reaction H2O* → OH* + H* on Ir(111) precovered with 1.9 hfac per nm², 1.61 nm² cell, hfac: hexafluoroacetylacetonate by rev-vdW-DF2 (remark: this method missed its lab check on clean surfaces' barriers; the layer rearranges into a higher form than its reference, and a lower one may exist; any barrier to entering the layer is left out) => saddle-point energy with respect to the gaseous reactant 0.18 eV
reaction Ru(dmpd)2* → Ru(CH3C(CH)CHC(CH2)CH3)(dmpd)* + H* on Ru(0001) precovered with 10.1 H per nm², 1.59 nm² cell, dmpd: 2,4-dimethylpentadienyl by rev-vdW-DF2 (remark: this method missed its lab check on clean surfaces' barriers; the search may have missed a lower arrangement of the layer; any barrier to entering the layer is left out) => saddle-point energy with respect to the gaseous reactant -0.83 eV
AlCl3* dissociation to AlCl2* + Cl* over Al-precovered, Al-terminated Al3Ti(110) (17.1 adatoms/nm²), simulation cell of 1.4 nm² in the surface plane by RPBE//rev-vdW-DF2 => saddle-point energy with respect to the gaseous reactant -0.37 eV, transition-state energy relative to that on the clean surface, both referenced to the gas phase 0.60 eV
surface reaction Rh(CH2CHCH2)(CO)2* → Rh(CH2CHCH2)(CO)* + CO* on the (011) face of MnP-type RhSi (lattice axes ordered b < a < c) with Si termination and 12.6 preadsorbed Si per nm², simulation cell of 1.58 nm² in the surface plane by r2SCAN+rVV10//rev-vdW-DF2 (remark: the same calculation in rev-vdW-DF2 missed its lab check on clean surfaces' barriers; the barrier may be too high, as the path starts above the reactants' lowest state; the search may have missed a lower arrangement of the layer) => saddle-point energy with respect to the gaseous reactant -1.29 eV
surface reaction CH3OH_ads → CH3O_ads + H_ads on Mo(110) with 3.6 × 10¹⁴ cm⁻² of preadsorbed PF3, simulation cell of 1.12 nm² in the surface plane by rev-vdW-DF2 (remark: this method missed its lab check on clean surfaces' barriers; any barrier to entering the layer is left out) => saddle-point energy with respect to the gaseous reactant -0.76 eV
reaction Co(Me-amd)2* → Co(CH3NC(CH3)NCH2)(Me-amd)* + H* on Co/Si-terminated CoSi(100) precovered with 3.8 I per nm², 1.56 nm² cell, Me-amd: N,N'-dimethylacetamidinate by rev-vdW-DF2 (remark: this method missed its lab check on clean surfaces' barriers; the barrier may be far too high, as the path may not begin at the reactant's lowest pose; the search may have missed a lower arrangement of the layer; any barrier to entering the layer is left out) => saddle-point energy with respect to the gaseous reactant -2.75 eV
the reaction WOCl4* → WCl4* + O* on Si-terminated tetragonal WSi2(112) precovered with 3.2 N(CH3)2 per nm², 1.24 nm² cell by rev-vdW-DF2 (remark: this method missed its lab check on clean surfaces' barriers; the barrier may be far too high, as the path may not begin at the reactant's lowest pose; the surface itself rearranges; the path may rise further; any barrier to entering the layer is left out; only an estimate, as no saddle converged) => saddle-point energy with respect to the gaseous reactant -0.65 eV
reaction Cu(P(CH3)3)(Cp)* → Cu(P(CH3)3)* + (Cp)* on Al-terminated θ-CuAl2(001) precovered with 2.7 CH3CH(CH2)CH3 per nm², simulation cell of 1.83 nm² in the surface plane by RPBE//rev-vdW-DF2 (remark: the saddle has no imaginary mode on a rigid slab; the surface itself rearranges; the layer rearranges into a higher form than its reference, and a lower one may exist; the search may have missed a lower arrangement of the layer) => saddle-point energy with respect to the gaseous reactant 1.18 eV, transition-state energy relative to that on the clean surface, both referenced to the gas phase 1.64 eV
RhCl(PF3)2* dissociation into RhCl(PF3)* and PF3* on Rh(211) with 7.9 preadsorbed NH per nm², simulation cell of 1.78 nm² in the surface plane by RPBE//rev-vdW-DF2 (remark: the saddle has no imaginary mode on a rigid slab) => saddle-point energy with respect to the gaseous reactant -0.06 eV
reaction Co(tmeda)Cl2* → Co(tmeda)Cl* + Cl* on Si-terminated CoSi2(111) precovered with 6.1 Co per nm², 1.49 nm² cell, tmeda: tetramethylethylenediamine by rev-vdW-DF2 (remark: this method missed its lab check on clean surfaces' barriers; the saddle has no imaginary mode on a rigid slab) => saddle-point energy with respect to the gaseous reactant -2.57 eV
reaction Si2Cl6* → 2 SiCl3* on Si-terminated tetragonal MoSi2(112) precovered with 16.9 Si per nm², simulation cell of 1.24 nm² in the surface plane by optB88-vdW//rev-vdW-DF2 (remark: the same calculation in rev-vdW-DF2 missed its lab check on clean surfaces' barriers; the layer has a lower arrangement that the search missed; the surface itself rearranges; counts from the reactant's rearranged layer; a lower path, on which other bonds change too, may exist; DFT didn't follow the whole path) => saddle-point energy with respect to the gaseous reactant -0.03 eV
the reaction Ru(C6H6)(chd)* → Ru(cyclo[CCHCHCHCHCH])(chd)* + H* on Al-terminated RuAl(100) precovered with 4.3 C2H5 per nm², 1.61 nm² cell, chd: 1,3-cyclohexadiene by RPBE//rev-vdW-DF2 (remark: the barrier may be too high, as the path starts above the reactants' lowest state; the barrier may be too low, as DFT didn't follow the whole path) => saddle-point energy with respect to the gaseous reactant 4.02 eV, transition-state energy relative to that on the clean surface, both referenced to the gas phase 2.63 eV